Simulation summary

tetragonal AgBS2 (I-42d) was studied in r²SCAN, where its clamped-film sensing figure of merit equals 5.1 GV/m.